First-principles data

crystal & symmetry & theory & total magnetic moment per atom [μ_B/atom] \\
\hline
KSnBi & Imm2 & DFT (r2SCAN) & 0.00 \\